S in place of one Sc atom 2.6 Å below the Sc-terminated ScSi(010) surface, axes c < a < b, S relaxes off the site by rev-vdW-DF2 (remark: run without spin, though it may be magnetic) → S z-coordinate relative to the top atoms of the clean slab (positive towards vacuum) -3.67 angstrom, S off-centering distance 1.04 angstrom, S–Si nearest-neighbour distance 2.13 angstrom, S Bader charge -1.30 e, largest atomic displacement in the host lattice 0.41 angstrom
substitutional S at the Ti site 5.1 Å below the Si/Ti-terminated Ti5Si3(0001) surface, relaxed S position: off-site by rev-vdW-DF2 → S z-coordinate relative to the top atoms of the clean slab (positive towards vacuum) -3.92 angstrom, S off-centering distance 2.02 angstrom, S–Ti nearest-neighbour distance 2.35 angstrom, S Bader charge -1.26 e, largest atomic displacement in the host lattice 0.27 angstrom